Calculated properties

CoFe3Sc2 (R-3m), transition: Curie by PBE linear response, mean field → mean-field Curie temperature from linear-response theory 1271 K
RuCrSr2O6 (Cmc2_1), transition: Curie by r²SCAN linear response, mean field → mean-field Curie temperature from linear-response theory 1055 K